First-principles data

formula; symmetry; case; functional; remark; result
hexagonal GePd₄Si; P6̄; -; GGA-PBEsol; -; N(E) within ~0.4 eV of E_F 0.222 states/eV per atom
trigonal Al₂AsInP₂; P3m1; (112̄0) surface plane, film 6.0 angstroms in thickness; PBE0@PBE; -; EA 4.41 eV
tetragonal CoFeLa₄Mn₂Sn₄; I4̄2m; -; MACE-MPA-0 (machine-learned potential); -; formation enthalpy -0.39 eV per atom
tetragonal Ru₂Si₂Y; I4/mmm; -; WC; -; N(E) within ~0.2 eV of E_F 0.503 states/eV per atom
GeSiN2O; -; (100) film, about 10 Å thick (on the ordered crystal's own axes), with Sb for the outermost N; PBE0@PBE; -; computed E_gap 2.73 eV
Fe3Co5; Amm2; -; PET-OMat-S (machine-learned potential); -; atomic volume 10.8 Å³ per atom
cassiterite (O₂Sn); -; (001) surface plane, film 6.5 angstroms in thickness; LDA; doubtful: it includes the strain energy of another functional's geometry; surface energy per unit area 2.17 J m⁻²
monoclinic As₄TaW; Cm; -; GGA-PBE; -; N(E) within ~0.4 eV of E_F 0.417 states/eV per atom